crystal & space group & method & result \\
\hline
monoclinic SnY$_4$Sb$_2$Se & P2/m & r²SCAN+rVV10 & ΔE$_f$ -1.4 eV atom⁻¹ \\
trigonal NpPbTlBr$_6$ & P$\bar{3}$1c & r²SCAN+U & number of electrons in occupied 6s states per Tl atom 2.0; normalized first moment of the occupied Tl 6s projected density of states about the VBM -4.18 eV; number of electrons in occupied 6p states per Tl atom 0.7; number of electrons in occupied 6s states per Pb atom 2.0; normalized first moment of the occupied Pb 6s projected density of states about the VBM -7.11 eV; number of electrons in occupied 6p states per Pb atom 1.3 \\